First-principles data

formula & symmetry & case & theory & result & measured \\
\hline
BaCdSe$_2$ & Pnma & - & r2SCAN+rVV10 & calculated E$_g$ (direct) 1.65 eV & - \\
Li2SrGeS4 & I-42m & - & r²SCAN & phonon thermal conductivity κ$_{ph}$ in the direction where it is highest, from the Boltzmann equation with r2SCAN at room temperature 3.57 W m⁻¹ K⁻¹ & - \\
ZrTa$_2$C$_3$ & P$\bar{3}$m1 & - & r²SCAN & incompressibility 302 GPa & - \\
Zn2SnSe4 & I-42m & - & r2SCAN+rVV10 & κ$_{ph}$,a (300 K, r2SCAN BTE) 4.90 W m⁻¹ K⁻¹; κ$_L$ along b at room temperature (r2SCAN, phonon BTE) 4.90 W m⁻¹ K⁻¹; κ$_L$ along c at room temperature (r2SCAN-BTE) 7.16 W m⁻¹ K⁻¹; Λ$_{50}$ at room temperature (phonon BTE, r2SCAN) 73.2 nm; isotropic average of the lattice thermal conductivity tensor at room temperature without isotopic disorder (phonon Boltzmann equation, r2SCAN meta-GGA) 5.81 W m⁻¹ K⁻¹; fractional four-phonon contribution to the inverse lifetime of heat-carrying phonons at room temperature from Boltzmann transport theory at the r2SCAN level 9.6 % & - \\
cadmium diarsenide & I4$_1$22 & start: HSE06 & GW (G0W0@HSE06) & calculated band gap E$_g$ 0.97 eV & band gap 1.0 eV (approximate value, crystalline) \\
Ca$_3$MgSe$_4$ & P4/mmm & - & r²SCAN & volume 24.8 Å^3/atom & - \\
Ti$_3$SnO$_8$ & P2 & - & the Bethe-Salpeter equation (on r2SCAN's bands, from G0W0's gap) & calculated first bright exciton energy (based on the G0W0 gap) 3.90 eV & - \\
NbIrSi & Pnma & - & the Boltzmann equation for a metal (on r2SCAN's electron-phonon coupling, with PBEsol's spin-orbit correction) & r2SCAN electron mean free path at room temperature, including any spin-orbit correction 8.6 nm; resistivity due to phonon scattering at room temperature, calculated with the r2SCAN functional and any correction for spin-orbit interaction 62.10 μΩ-cm; line resistivity at 8 nm linewidth and 300 K (square cross-section, r2SCAN with any spin-orbit coupling correction) 96.3 μΩ-cm; Drude relaxation time at room temperature 27.22 fs; maximum-to-minimum directional resistivity ratio from r2SCAN with any spin-orbit coupling correction 1.71; phonon-limited resistivity at room temperature along the most conductive direction (r2SCAN, with any spin-orbit correction) 51.21 μΩ-cm & - \\
Pr$_3$CdN & I4/mcm & non-spin-polarized & r²SCAN & volume 26.1 Å^3/atom & - \\
CaBi$_2$Te$_4$ & R$\bar{3}$m & - & rev-vdW-DF2 & crystal density 6.70 g/cc; decomposition energy (negative if stable) 24 meV atom⁻¹ & - \\
Ba$_2$Ru$_7$O$_{18}$ & P$\bar{1}$ & - & r²SCAN & volume 12.1 Å^3/atom & - \\
SnN2 & Pa-3 & - & HSE06 with independent particles & ion-clamped IPA dielectric constant computed on HSE06 bands 6.14; HSE06 absorption coefficient at 248 nm 24.99 per μm & - \\